Simulation summary

Formula, Symmetry, Theory, Shortest In nearest-neighbour distance [angstrom], Maximum distance from In to its first-shell neighbors [angstrom]
Hf2InTe4 (hafnium indium telluride), "P2/m, #10", r²SCAN, 3.375, 3.454